Computed values

compound & space group & functional & states at the Fermi level [per eV per atom] \\
\hline
NdCu4Au & F-43m, #216 & DFT (r2SCAN) & 0.40 \\